Calculated properties

Calculations on Sr2ZnGeS5 (P21/c) with r²SCAN yield a heat of formation of -1.46 eV atom⁻¹.

With r2SCAN+rVV10, we obtain for In3CuTe5 (Fdd2, orthorhombic) a heat of formation of -0.39 eV atom⁻¹.

With r²SCAN, we obtain for Mn2NF (I41/amd, tetragonal) a heat of formation of -1.30 eV atom⁻¹.

With r²SCAN, we obtain for Mn4B (Pm-3m) a heat of formation of -0.03 eV atom⁻¹.

With r2SCAN+rVV10, we obtain for Ni2SbP (Pmmn, orthorhombic) a heat of formation of -0.34 eV atom⁻¹.

With r2SCAN+U+rVV10, we obtain for spinel V2FeO4 a heat of formation of -2.25 eV atom⁻¹.

Calculations on Nb6C (P-1) with r²SCAN yield a heat of formation of -0.20 eV atom⁻¹.

Calculations on niobium trifluoride (Ibam, orthorhombic) with r²SCAN yield a heat of formation of -2.96 eV atom⁻¹.

Calculations on BiLi3O4 (P2/c, monoclinic) (NSP calculation) with r²SCAN yield a heat of formation of -1.67 eV atom⁻¹.

With r2SCAN+U, we obtain for InFeZnO4 (P4/mmm, tetragonal) a heat of formation of -1.56 eV atom⁻¹.

With PBEsol, we obtain for Sc2ZrFe3Ge3 (Pnma) a heat of formation of -0.64 eV atom⁻¹.

Calculations on Mn3NiMg4O8 (C222, orthorhombic) with HSE06 yield a heat of formation of -2.27 eV atom⁻¹.

Calculations on Ir2CoNiO6 (R3, rhombohedral) with r2SCAN+U yield a heat of formation of -1.00 eV atom⁻¹.

With r2SCAN+U, we obtain for WMn2NiO6 (R3, rhombohedral) a heat of formation of -1.96 eV atom⁻¹.

Calculations on GeTeSe (I41/acd, tetragonal) with r2SCAN+rVV10 yield a heat of formation of -0.14 eV atom⁻¹.

Experimentally, AgBr (Fm-3m) has a formation enthalpy of -100.4 kJ/mol (bromargyrite, 298 K). With r²SCAN, we obtain for rock-salt silver bromide a heat of formation of -0.46 eV atom⁻¹.

Calculations on Y4B3 (Pmmm, orthorhombic) (NSP calculation) with r²SCAN yield a heat of formation of -0.36 eV atom⁻¹.

Calculations on V5Se6 (P-31m, trigonal) with r2SCAN+rVV10 yield a heat of formation of -1.05 eV atom⁻¹.

With r²SCAN, we obtain for V2PdS6 (P-31m, trigonal) a heat of formation of -0.70 eV atom⁻¹.

With r²SCAN, we obtain for Ag4TeO5 (I4/m, tetragonal) a heat of formation of -0.53 eV atom⁻¹.

With r²SCAN, we obtain for ScZnO2 (P2/m, monoclinic) a heat of formation of -2.58 eV atom⁻¹.

With r2SCAN+U, we obtain for NiSi2O5 (C2/c) a heat of formation of -2.53 eV atom⁻¹.

With PBEsol, we obtain for AlRe3 (Pm-3n, cubic) a heat of formation of 0.07 eV atom⁻¹.

Calculations on AlFeLiH6 (P31c, trigonal) with r²SCAN yield a heat of formation of -0.23 eV atom⁻¹.